Ca₂ThH₈ in Immm by r2SCAN => conduction-band effective mass 0.79 m_0
triclinic platinum pyrophosphate in P-1 by r2SCAN => conduction-band effective mass 0.93 m_0
rhombohedral Ti<sub>2</sub>Fe<sub>3</sub>As<sub>2</sub> in R3m by r2SCAN => conduction-band effective mass 8.20 m_0
Ag7NbS6 in P1 by r2SCAN => conduction-band effective mass 0.28 m_0
AgGaS2 in Pmn21 by r2SCAN => conduction-band effective mass 0.15 m_0
hexagonal LiBaBi in P6<sub>3</sub>/mmc by r2SCAN+rVV10 => conduction-band effective mass 0.38 m_0
Sn2ClF3 in P213 by r2SCAN => conduction-band effective mass 1.30 m_0
monoclinic Lu<sub>2</sub>NCl<sub>3</sub> in C2/m by r2SCAN+rVV10 => conduction-band effective mass 1.30 m_0
K3NaTe2 in Ibam by r2SCAN+rVV10 => conduction-band effective mass 0.27 m_0
rhombohedral RbSmTe<sub>2</sub> in R-3m by r2SCAN+rVV10 => conduction-band effective mass 0.49 m_0
trigonal SrTe<sub>2</sub>O<sub>6</sub> in P312 by r2SCAN => conduction-band effective mass 1.40 m_0
chalcopyrite-type CuPN<sub>2</sub> by r2SCAN => conduction-band effective mass 0.42 m_0
PrHoH₂Br₄ in P6̄m2 by r2SCAN+rVV10 => conduction-band effective mass 2.90 m_0
orthorhombic Na<sub>2</sub>NiSe<sub>2</sub> in Cmc2<sub>1</sub> by r2SCAN => conduction-band effective mass 0.75 m_0
NaLiMn(CO3)(PO4) in P21 by r2SCAN+U => conduction-band effective mass 1.50 m_0
tetragonal magnesium titanate in I4/mcm by r2SCAN => conduction-band effective mass 0.87 m_0
monoclinic Pb<sub>5</sub>SeS<sub>4</sub> in C2/m by r2SCAN+rVV10 => conduction-band effective mass 0.18 m_0
orthorhombic Sr<sub>2</sub>SnS<sub>4</sub> in Pnma by r2SCAN+rVV10 => conduction-band effective mass 0.64 m_0
Na₄Er₃TmSe₈ in R3̄m by r2SCAN+rVV10 => conduction-band effective mass 0.51 m_0
monoclinic KNa<sub>4</sub>Br<sub>5</sub> in C2/m by r2SCAN+rVV10 => conduction-band effective mass 0.34 m_0
triclinic C<sub>10</sub>H<sub>12</sub>BrNO<sub>4</sub> in P-1 by r2SCAN+rVV10 => conduction-band effective mass 12.00 m_0
triclinic Er(IO<sub>3</sub>)<sub>3</sub>·2H<sub>2</sub>O in P-1 by r2SCAN+rVV10 => conduction-band effective mass 3.00 m_0
InCrCl2F in P4/mmm by r2SCAN+U => conduction-band effective mass 0.79 m_0
NaAgV2O4F4 in P2/c by r2SCAN => conduction-band effective mass 18.00 m_0